dried amorphous SiO2, with strained, exposed Si and 1.4 free OH per nm², O atom (bonded to H and C, and to Si of the surface) of intact adsorbed MeOH, coverage 0.69 per nm² / r2SCAN on r2SCAN+rVV10 geometries (remark: one small patch, and a learned potential made the glass; the surface is metastable, as it has a lower form) / Bader charge of O (ground state) -1.28 e / Bader charge of O (with the core hole, counting its charge) -0.80 e / adsorbate's gain of Bader electrons with the core hole (which overstates the charge transfer) 0.15
Pt_4 cluster on bare TaN(100) with a distorted cubic structure of the substrate, lowest-energy isomer identified, without surface reaction / PBEsol (remark: the same calculation in r2SCAN+rVV10 missed its lab check; rests on an intact structure that is metastable against reacting with the surface; the program warned about an electronic state; a soft, vacancy-free slab, unlike the real crystal) / binding energy per atom against free atoms (positive if bound) 5.76 eV